First-principles data

Calculations on Sn3GeSe8 (space group P-3m1, no. 164) with PBE+D3(BJ) yield a lattice constant a of 3.782 Å and a c-axis lattice parameter of 23.78 Å.

Calculations on CoMnY (space group Imma, no. 74) with DFT-PBEsol yield a lattice constant a of 5.066 Å, a b-axis length of 5.198 Å and a c-axis lattice parameter of 6.920 Å.

Calculations on WNb3Hf2N6 (space group P3m1, no. 156) with DFT-PBE yield a lattice constant a of 3.011 Å and a c-axis lattice parameter of 16.77 Å.

Calculations on C replacing N (site 1 of 3) in BaSi6N8 (space group Imm2, no. 44) (6.25% C doping) with DFT-PBEsol yield a lattice constant a of 7.901 Å, a b-axis length of 9.462 Å, a c-axis lattice parameter of 4.853 Å, an average bond length at the dopant site (2 nearest neighbors) of 1.770 Å and a change in average atomic volume of 0.919 %.

With DFT-PBE, we obtain for Ge substituting for Ga (next to 8 Ga, 3 W and 1 Zr) in ZrWGa6 (space group C2/m) (5.56% Ge) a lattice constant a of 9.592 Å, a b-axis length of 3.930 Å, a c-axis lattice parameter of 7.631 Å, an average bond length at the dopant site (12 nearest neighbors) of 2.855 Å and a change in average atomic volume of 0.482 %.

With DFT-PBEsol, we obtain for AlIrRuTi (space group P4mm, no. 99) a lattice constant a of 3.043 Å and a c-axis lattice parameter of 5.980 Å.

With rev-vdW-DF2, we obtain for In replacing Mo in MoWTe4 (space group P-6m2, no. 187) (sublattice concentration 1/4) a lattice constant a of 3.551 Å, a c-axis lattice parameter of 14.53 Å, an average bond length at the dopant site (6 nearest neighbors) of 2.970 Å and a change in average atomic volume of 4.036 %.

Calculations on Pt3CoO6 (space group Cmmm, no. 65) with DFT-PBEsol (remark: not the ground state) yield a lattice constant a of 6.992 Å, a b-axis length of 9.870 Å and a c-axis lattice parameter of 3.189 Å.

Calculations on H replacing O (4-fold site) in Zr2TiHfO8 (space group Fmm2, no. 42) (sublattice concentration 1/16) with DFT (r2SCAN) yield a lattice constant a of 7.353 Å, a b-axis length of 6.905 Å, a c-axis lattice parameter of 10.38 Å, a mean dopant–nearest-neighbour distance of 1.901 Å and a change in average atomic volume of -0.316 %.

Calculations on N replacing C (site 2 of 3) in Ti8C5 (space group R-3m, no. 166) (sublattice concentration 1/10) with DFT-PBEsol yield a lattice constant a of 6.054 Å, a c-axis lattice parameter of 14.72 Å, an average bond length at the dopant site (6 nearest neighbors) of 2.128 Å and a change in average atomic volume of -0.712 %.

With DFT-PBE, we obtain for Hf2N2S (space group P6_3/mmc, no. 194) a lattice constant a of 3.591 Å, a c-axis lattice parameter of 12.79 Å, a mass per unit volume of 9.694 g/cm^3, a mean nearest-neighbour (NN) spacing of 2.256 Å and a minimum atomic pair distance r_min of 2.119 Å.

Calculations on Au replacing Zn in ZnBa2Sb2 (space group C2/c, no. 15) (sublattice concentration 1/6) with DFT-PBEsol yield a lattice constant a of 9.926 Å, a b-axis length of 14.09 Å, a c-axis lattice parameter of 6.928 Å, an average bond length at the dopant site (4 nearest neighbors) of 2.824 Å and a change in average atomic volume of 0.307 %.